AlTaTiC in P-3m1, trigonal; DFT (PBEsol); DOS near EF (about ±0.4 eV) 0.317 states/eV per atom
CoMnAs in P-62m, hexagonal; MACE-MPA-0 (machine-learned potential); formation energy -0.27 eV per atom
ZnO(110) slab in F-43m, cubic, 11.3 Å film; PBE0@PBE; computed band gap 3.44 eV; vs experiment: bulk ZnO (zinc blende, F-43m): band gap 3.27 eV
beta-HgS, neutral sulfur self-interstitial, 32-atom cell; r2SCAN+D3(BJ) (remark: doubtful); net spin magnetisation per cell 0.250 μB; maximum site-projected spin moment 0.053 μB
4H-Ge, neutral germanium self-interstitial, 32-atom cell, from the pure elements; DFT (PBEsol) (remark: doubtful: it includes the strain energy of another functional's geometry); formation energy 2.11 eV
IrHgO3 in Cmcm, orthorhombic; DFT (LDA); computed band gap 0.00 eV
ordered Sn0.5Ge0.5 in P3m1, trigonal; DFT (r2SCAN); DOS near EF (about ±0.4 eV) 0.123 states/eV per atom
Zn2Mg6BN in P4/mmm, tetragonal, neutral zinc vacancy defect, 40-atom cell; DFT (PBEsol); DOS near EF (about ±0.4 eV) 0.364 states/eV per atom